Computed values

[AM05] Heusler MnPd2In, (110)-oriented surface, 6.7 Å thick film: work function = 4.2 eV